Formula & Space group & Case & Theory & Volume [Å³ per atom] \\
\hline
Ga2Ir2Mg & P4/mbm & - & MACE-MPA-0 (machine-learned potential) & 15.4 \\
BrLaO2Pb & I4mm & - & r2SCAN & 22.3 \\
W4AlGeC2 & P-6m2 & - & PBEsol & 13.1 \\
BaF6NaV & P312 & +0.5% (0001) biaxial strain & r2SCAN & 16.4 \\
Hf6SiW & Pm-3 & - & PBEsol & 19.2 \\
Y2Ti2Rh3 & R-3m & - & MACE-MPA-0 (machine-learned potential) & 20.6 \\
ordered HgS0.5Se0.5 & I41/amd & - & r2SCAN & 22.5 \\
Cu4ZnZr & F-43m & - & HSE06 & 13.9 \\
Mo2NbS8Zr & P-6m2 & - & r²SCAN+D3(BJ) & 19.3 \\
InSr & R-3m & initial space group R-3m & HSE06 & 37.0 \\
AgGd2Zn & P4/mmm & - & SevenNet-0 (machine-learned potential) & 24.2 \\
Au3CuSc4 & P4/mmm & +1.5% (001) biaxial strain & MACE-MPA-0 (machine-learned potential) & 19.5 \\